revPBE predicts that FeNiO2 (C2/m) (-1% biaxial strain in the (100) plane) (remark: doubtful) has a density of states N(E) averaged over approximately E_F ± 0.4 eV of 0.760 states/eV per atom.
DFT (PBE) predicts that Ge3Si2C7 (Cm) (-1.2% biaxial strain in the (100) plane) has a density of states N(E) averaged over approximately E_F ± 0.4 eV of 0.165 states/eV per atom, a strain energy of 3.853 meV per atom and a direction-averaged in-plane stress σ_ip (positive for tension) of -4.623 GPa.
DFT (PBEsol) gives TiMo2TaS8 (P3m1) a density of states N(E) averaged over approximately E_F ± 0.4 eV of 0.281 states/eV per atom.
DFT (PBE) predicts that MgMnZnN3 (Cc) has a density of states N(E) averaged over approximately E_F ± 0.4 eV of 0.226 states/eV per atom, an electron spin polarization in an energy window around E_F of 15.84 % and a maximum spin magnetic moment on a single atom of 1.499 μ_B.
DFT (r2SCAN) predicts that spinel LiV2O4 (+0.75% biaxial strain in the (001) plane) has a density of states N(E) averaged over approximately E_F ± 0.4 eV of 0.342 states/eV per atom, an electron spin polarization in an energy window around E_F of 94.17 %, a maximum spin magnetic moment on a single atom of 1.430 μ_B, a strain energy of 0.566 meV per atom and a direction-averaged in-plane stress σ_ip (positive for tension) of 1.567 GPa.
DFT (r2SCAN) gives Ag5CuSn2 (Pm) a density of states N(E) averaged over approximately E_F ± 0.4 eV of 0.256 states/eV per atom.
AM05 gives PbRuO4 (Cmmm) a density of states N(E) averaged over approximately E_F ± 0.4 eV of 0.484 states/eV per atom and a maximum spin magnetic moment on a single atom of 1.276 μ_B.
DFT (PBEsol) gives TaNbW2 (Pm) a density of states N(E) averaged over approximately E_F ± 0.4 eV of 0.675 states/eV per atom and a ΔE relative to the P2/m configuration of -1.829 meV per atom.
DFT (PBE) predicts that Pb11Bi (Pmm2) (remark: doubtful) has a density of states N(E) averaged over approximately E_F ± 0.4 eV of 0.464 states/eV per atom.
DFT (r2SCAN) predicts that Pd6Ge2Si (P-62c) has a density of states N(E) averaged over approximately E_F ± 0.4 eV of 0.224 states/eV per atom.
LAK gives HfCd2 (P63/mmc) (+2% biaxial strain in the (0001) plane) a density of states N(E) averaged over approximately E_F ± 0.4 eV of 0.869 states/eV per atom.
DFT (PBE) predicts that ordered W0.5Mo0.5B2 (P-3m1) (P-3m1 order with 0% unlike pairs) has a density of states N(E) averaged over approximately E_F ± 0.4 eV of 0.287 states/eV per atom.